barium samarium copper sulfide BaSmCuS3 (space group #63), (130) surface plane | DFT-r2SCAN (remark: 4f levels left out) | valence band maximum below the vacuum level: 4.0 eV
magnesium mercury telluride Mg2HgTe3 (space group #9), (010) surface plane | DFT-r2SCAN | valence band maximum below the vacuum level: 5.8 eV
Ruddlesden–Popper Sr3Ti2O7 (space group I4/mmm), (001) surface | r2SCAN+rVV10 | valence band maximum below the vacuum level: 4.1 eV
TmZnAsO (space group P4/nmm), (102) surface | DFT-r2SCAN (remark: 4f levels left out) | valence band maximum below the vacuum level: 3.9 eV